DFT results

- wolframite-type MgMoO4, Se_Mo, substituted fraction x = 1/4: HSE06 hybrid DFT a 4.663 Å, lattice constant b 5.617 Å, cell length c 4.849 Å, average distance from the impurity site to the 4 nearest atoms 1.748 Å, volumetric strain based on volume per atom -2.478 %
- B3 Ir1 (space group P-6m2, No. 187): vdW-DF-cx D(E) averaged from about 0.4 eV below to about 0.4 eV above E_F 0.435 states/eV per atom
- Cu1 Sc2 Y1 (space group Cmcm, No. 63), V_Sc[0], calculated in a cell of 32 atoms: vdW-DF2 D(E) averaged from about 0.4 eV below to about 0.4 eV above E_F 1.280 states/eV per atom
- Bi1 La3 O1 (space group R-3m, No. 166), S_O, substituted fraction x = 1/9: DFT-LDA D(E) averaged from about 0.4 eV below to about 0.4 eV above E_F 1.000 states/eV per atom
- Hf1 Sc2 Zn6 (space group P6/mmm, No. 191), (10-10) slab, film 19.3 angstroms in thickness: DFT (PBEsol) D(E) averaged from about 0.2 eV below to about 0.2 eV above E_F 0.775 states/eV per atom
- Cl6 Fr2 Ni1 (space group Fm-3m, No. 225), (110) slab, film 7.3 angstroms in thickness: EV93 E_vac − E_VBM 6.34 eV
- Ag2 Al1 Y1 (space group Fm-3m, No. 225): r2SCAN meta-GGA D(E) averaged from about 0.2 eV below to about 0.2 eV above E_F 0.336 states/eV per atom, Fermi velocity averaged over the Fermi surface 7.149 10⁵ m/s
- Cs2TlVSe4 (space group I-42m): optPBE-vdW calculated E_g^dir 1.624 eV
- Al1 Ti5 Zn4 (space group P4/mmm, No. 123): r2SCAN meta-GGA (remark: doubtful) Hill shear modulus 69.33 GPa, E_VRH 173.7 GPa, stiffness matrix element C11 207.5 GPa, stiffness matrix element C12 49.53 GPa, stiffness matrix element C13 93.59 GPa, stiffness matrix element C33 166.2 GPa
- Co4 Pd3 (space group Immm, No. 71), (010) slab, film 8.8 angstroms in thickness: DFT (PBEsol) magnetic moment 1.18 μB per atom
- Ag4 Co4 Cu3 Ru1 (space group Cm, No. 8): HSE06 hybrid DFT magnetic moment 0.83 μB per atom
- Nb5 Te4 (space group I4/m, No. 87), Zn_Nb (12-fold site), substituted fraction x = 1/25: r2SCAN meta-GGA a 10.36 Å, cell length c 3.984 Å, volumetric strain based on volume per atom 7.182 %
- Ca2In2Bi3 (space group C2/m), (110) surface, 8.7 Å film: HSE03 D(E) averaged from about 0.2 eV below to about 0.2 eV above E_F 0.484 states/eV per atom
- RuPd5GeSi2 (space group Amm2), (110) surface, 6.9 Å film: HSE06 hybrid DFT D(E) averaged from about 0.2 eV below to about 0.2 eV above E_F 0.357 states/eV per atom
- Al1 Pd1 Sr2 (space group R3m, No. 160), (11-20) slab, film 4.4 angstroms in thickness: DFT (PBEsol) calculated bandgap 0.00 eV
- BaZn5 (space group Cmcm), Ga substituting for Zn (site 2 of 3), 1 in 20: HSE06 hybrid DFT (remark: doubtful: it includes the strain energy of another functional's geometry) substitution energy E_sub -0.27 eV